[Pd(SO4)(H2O)3] species in an aqueous medium, square planar, singlet, ligand bound by 1 sulfuryl O; ligand, in any protonation state: sulfate by ωB97M-V/SMD//B3LYP-D4 with no outer waters -> Wiberg bond order from Pd to the ligand's sulfuryl O 0.44, lowest Wiberg index between palladium and an aqua ligand 0.28, maximum Pd–OH₂ Wiberg bond index 0.34